DFT results

[AM05] ordered Mg0.5Cd0.5S0.5Se0.5 (Pmm2), under 1 GPa pressure: V/N = 25.1 Å3/atom
[N12] InGaNAs (R3m): lowest zone-centre optic mode frequency (negative when imaginary) = 32.93 cm^-1
[DFT (r2SCAN)] NaGeH (P21/m), in the NaSnH lattice: mean nearest-neighbour (NN) spacing = 1.927 Å, d_avg (Ge site to first-shell neighbours) = 1.624 Å
[DFT (r2SCAN)] ordered Cs0.5K0.5CaSb (P4mm): ε_s = 11.8
[HISS+SOC] Be3Hg2ZnS6 (P3m1): calculated lowest direct band-gap energy E_dir = 1.802 eV, m_h* (harmonic average over directions) = 0.760 mₑ
[DFT (r2SCAN)] HgAl2Se4 (P-42m): formation energy = -0.81 eV per atom
[DFT (r2SCAN)] Ra2SO (Imm2): m_h* (harmonic average over directions) = 1.033 mₑ, maximum phonon frequency at Γ (simulation cell) = 336.0 cm^-1, mixing enthalpy with respect to P63/mmc RaO and P63/mmc RaS = 99.09 meV atom⁻¹
[DFT (PBEsol)] Au5Sn (C2): electrical resistivity at 300 K = 13.2 μΩ-cm
[DFT (r2SCAN)] TaGeAs (I4mm): V/N = 16.3 Å3/atom
[MS0] TiSi2C3 (P3m1), under 10 GPa pressure: V/N = 10.8 Å3/atom
[hybrid DFT (HSE06)] SrPtO3 (Imma), ε_biax = -1% in the (100) plane: lowest zone-centre optic mode frequency (negative when imaginary) = 88.16 cm^-1
[HSEsol] CdZn2SeTe2 (I-4m2): calculated lowest direct band-gap energy E_dir = 1.604 eV
[DFT (PBEsol)] Pb3SnSe2Te2 (R3m): calculated bandgap = 0.19 eV
[PBEsol+D3] CaPbF6 (R-3) (remark: doubtful: it relaxed to a cell whose proportions differ from the given one's by over 8%): V/N = 15.4 Å3/atom
[PET-OMat-S (machine-learned potential)] CaPb2SnTe4 (P2/m), +2.4% [001] uniaxial strain, lateral dimensions fixed: strain energy = 3.852 meV atom⁻¹, uniaxial stress (tension positive) = 1.453 GPa
[MEAM (force field)] Si5C (P-6m2), uniaxial [1-100] strain of -1%: strain energy = -0.986 meV atom⁻¹, uniaxial stress (tension positive) = -2.497 GPa
[WC] wakefieldite (yttrium orthovanadate): calculated lowest direct band-gap energy E_dir = 2.875 eV; vs experiment: band gap 3.8 eV
[DFT (PBEsol)] Ti6InSn (P-6m2): electrical resistivity at 300 K = 94.7 μΩ-cm
[DFT (PBEsol)] ordered Cs0.5K0.5LiTe (P4mm): bulk elastic modulus = 17 GPa
[PET-OMat-S (machine-learned potential)] Mo3Rh2Cu3 (P-4m2): formation energy = 0.08 eV per atom
[HSE03+SOC] Ta4CoSi (I422), uniaxial [110] strain of +0.8%: V/N = 15.7 Å3/atom
[DFT-LDA] Cs3OI (Pm-3m): V/N = 36.0 Å3/atom
[DFT (r2SCAN)] Sc2CrS4 (C2/m): V/N = 20.0 Å3/atom
[LAK] Ag2PbBr4 (C2/m) (remark: doubtful: it includes the strain energy of another functional's geometry): formation energy = -0.94 eV per atom